Calculated properties

Task: estimate the r²SCAN on HSE06 geometries result for Cu on Zn's site next to S on O's site in wurtzite ZnO (space group P63mc) (charge +1, spin 1, about Cs symmetry, nucleus: Zn with 3 O at 1.94 to 1.95 Å and 1 S at 2.29 Å, 3.72 Å from the atom with the most spin, mean of 2 alike) (remark: another electronic state than HSE06's; the isotropic part lacks core polarization).
Answer: ⁶⁷Zn Fermi contact parameter a -4.00 MHz and axial hyperfine parameter b(⁶⁷Zn) (where A∥ = a + 2b) -0.53 MHz